Calculated properties

Calculations on Ir_Si in zinc blende silicon carbide (3C polytype, charge 0, spin 1/2, about Cs symmetry) with PBEsol on HSE06 geometries (remark: probably depends on the cell's size) yield a N↑ − N↓ summed over all C atoms of 0.35 electrons, a N↑ − N↓ summed over all Ir atoms of 0.11 electrons and a N↑ − N↓ summed over all Si atoms of 0.54 electrons.